Calculated properties

clean W(110) surface, reaction imidazole → C3H3N2* + H* (by C-H scission), 1.13 nm² supercell
functional: r2SCAN+rVV10
C-H distance at the transition state (a bond that the reaction breaks): 1.51 Å
lower bound on the transition state's imaginary frequency: 1128 cm-1

bare Ru(0001), reaction BuPO3H2 → C4H10O3P* + H* (by C-H scission; BuPO3H2 = butylphosphonic acid), 1.01 nm² cell
functional: r2SCAN+rVV10
remark: crowded by its periodic images
C-H distance at the transition state (a bond that the reaction breaks): 1.41 Å
lower bound on the transition state's imaginary frequency: 841 cm-1

clean Mo(110) surface, reaction SiH2(NEt2)2 → C8H21N2Si* + H* (by C-H scission; SiH2(NEt2)2 = bis(diethylamino)silane), 1.12 nm² supercell
functional: r2SCAN+rVV10
C-H distance at the transition state (a bond that the reaction breaks): 1.53 Å
lower bound on the transition state's imaginary frequency: 1173 cm-1